DFT results

Mg6Cu2In in P-62m by r2SCAN meta-GGA → density 3.72 g cm⁻³, signed distance to the hull of all other phases (positive above) 87 meV atom⁻¹, cohesion energy 2.29 eV per atom, electronic density of states at the Fermi level N(E_F) 0.34 per eV per atom
CaGe2O5 in P-1 by r2SCAN meta-GGA → density 4.83 g cm⁻³, signed distance to the hull of all other phases (positive above) 6 meV atom⁻¹, cohesion energy 5.26 eV per atom; vs observed: CaGe2O5 (phase not stated): density 4.86 g/cm³
AgMg2AlS4 in I-42m by r2SCAN meta-GGA → density 2.94 g cm⁻³, signed distance to the hull of all other phases (positive above) 9 meV atom⁻¹, cohesion energy 4.00 eV per atom
Mg3MnNi8 in R3m by r2SCAN meta-GGA → density 6.55 g cm⁻³, signed distance to the hull of all other phases (positive above) 24 meV atom⁻¹, cohesion energy 3.96 eV per atom, electronic density of states at the Fermi level N(E_F) 0.74 per eV per atom
Ge2V2O7 in C2/c by r2SCAN+U → density 4.26 g cm⁻³, signed distance to the hull of all other phases (positive above) 58 meV atom⁻¹
WPd7 in I4/mmm by DFT (PBEsol) → density 13.22 g cm⁻³, signed distance to the hull of all other phases (positive above) 44 meV atom⁻¹, electronic density of states at the Fermi level N(E_F) 0.77 per eV per atom
TiMnGa2 in I4/mmm by r2SCAN meta-GGA → density 6.76 g cm⁻³, signed distance to the hull of all other phases (positive above) 113 meV atom⁻¹, cohesion energy 3.69 eV per atom, electronic density of states at the Fermi level N(E_F) 0.38 per eV per atom
Ra2Y2O5 in Pbam by r2SCAN meta-GGA → density 7.03 g cm⁻³, signed distance to the hull of all other phases (positive above) 32 meV atom⁻¹, cohesion energy 6.09 eV per atom
(NO2)8Pt(AsF6)7F6 in P-1 by r2SCAN+rVV10 → density 3.44 g cm⁻³, signed distance to the hull of all other phases (positive above) 0 meV atom⁻¹, cohesion energy 3.55 eV per atom
BaSeO4 in I41/a by r2SCAN meta-GGA → density 4.88 g cm⁻³, signed distance to the hull of all other phases (positive above) 23 meV atom⁻¹, cohesion energy 4.51 eV per atom
Pb7CuZr8O24 in P1 by B3LYP → density 7.23 g cm⁻³, signed distance to the hull of all other phases (positive above) 59 meV atom⁻¹
CsCl2F in R3m by r2SCAN+rVV10 → density 3.49 g cm⁻³, signed distance to the hull of all other phases (positive above) 33 meV atom⁻¹, cohesion energy 2.65 eV per atom